Within DFT (LDA), BaLaMg2 (P4/mmm) is found to have a formation energy of -0.02 eV per atom. NaLiHgSiSe4 (I-4) was studied in PBEsol+D3(BJ), where its formation energy equals -0.62 eV per atom. Ca3Cu2Zn2P4 (P-3m1) was studied in r2SCAN+SOC, where its formation energy equals -0.93 eV per atom. BaSr2Ga3 (P-1) was studied in DFT-r2SCAN, where its formation energy equals -0.48 eV per atom. MgYAuCu (F-43m) was studied in DFT-HSE06 (remark: doubtful: it includes the strain energy of another functional's geometry), where its formation energy equals -0.51 eV per atom. ZnPb2S3 (Immm) was studied in DFT-HSE06, where its formation energy equals -0.53 eV per atom. SrCaAu2Ga2 (P-3m1) was studied in SevenNet-0 (machine-learned potential), where its formation energy equals -0.70 eV per atom. Within mBEEF, BaTiPb2O6 (P4mm) is found to have a formation energy of -2.19 eV per atom. Within DFT (LDA), LuTlSSe (P-6m2) is found to have a formation energy of -1.41 eV per atom. Within DFT-r2SCAN, ZnCuAg4 (C2/m) is found to have a formation energy of 0.04 eV per atom. Within MS-B86bl, YScF6 (Fm-3m) is found to have a formation energy of -3.94 eV per atom. Within AM05, Ti3Ta2NbMn3Ru3 (Cmm2) (remark: doubtful: it includes the strain energy of another functional's geometry) is found to have a formation energy of -0.46 eV per atom. Within DFT (LDA), BeZnGe2Bi4 (I-4) (remark: doubtful: it includes the strain energy of another functional's geometry) is found to have a formation energy of 0.22 eV per atom. InAl3AsP3 (R3m) was studied in DFT-HSE06 (remark: doubtful: it includes the strain energy of another functional's geometry), where its formation energy equals -0.59 eV per atom. Within DFT-HSE06, In2CuO4 (P4/ncc) (remark: not the ground state) is found to have a formation energy of -1.28 eV per atom. Within MACE-MPA-0+D3(BJ) (machine-learned potential), AlPTeSe3 (P1) is found to have a formation energy of -0.27 eV per atom. Cd2Zn5STe6 (R3m) was studied in PET-OMat-S (machine-learned potential), where its formation energy equals -0.46 eV per atom. Within LAK, IrPtSi2 (Pmn2_1) (remark: doubtful: it includes the strain energy of another functional's geometry) is found to have a formation energy of -0.71 eV per atom. Rb4OSe (P4/mmm) was studied in DFT-PBEsol, where its formation energy equals -0.96 eV per atom. NaCeS2 (R-3m) was studied in DFT-HSE06, where its formation energy equals -2.21 eV per atom. Within r2SCAN+SOC, SrCaAuAg (F-43m) is found to have a formation energy of -0.51 eV per atom. CuAlSiO4 (Imma) was studied in DFT-PBEsol, where its formation energy equals -2.12 eV per atom. TaTiVCu (Ama2) was studied in SevenNet-0 (machine-learned potential), where its formation energy equals 0.05 eV per atom. Within PET-MAD-S 1.6 (machine-learned potential), Hf2CS (R-3m) is found to have a formation energy of -1.48 eV per atom. Within rev-vdW-DF2, TiVGe (I4/mmm) is found to have a formation energy of -0.53 eV per atom. Within DFT-HSE06, Sc3TiSn2N2 (P3m1) (remark: doubtful: it includes the strain energy of another functional's geometry) is found to have a formation energy of -1.30 eV per atom. SrScGa (P4/nmm) was studied in DFT-HSE06 (remark: doubtful: it includes the strain energy of another functional's geometry), where its formation energy equals -0.44 eV per atom. Within r2SCAN+D3(BJ), Ga2IBr3 (Cm) is found to have a formation energy of -0.97 eV per atom. Within PET-OMat-S (machine-learned potential), Sn4ZnPbS2Te4 (Cm) is found to have a formation energy of -0.35 eV per atom. Within DFT-r2SCAN, In4GaAs3Sb2 (Cm) is found to have a formation energy of -0.31 eV per atom. Within vdW-DF2, In2Al4N3As3 (P3m1) is found to have a formation energy of -0.35 eV per atom. Au5Ge (C2/m) was studied in BLYP (remark: doubtful: it relaxed to a cell whose proportions differ from the given one's by over 8%), where its formation energy equals 0.08 eV per atom.